Computed values

formula; symmetry; system; theory; component of the lattice thermal conductivity tensor along c at 300 K (DFT-HSE06, BTE) [W m⁻¹ K⁻¹]
LaZnPO; R-3m, rhombohedral; temperature: 300; HSE06; 5.85
LiAlS2 (lithium aluminum sulfide); I-42d, tetragonal; temperature: 300; HSE06; 25.24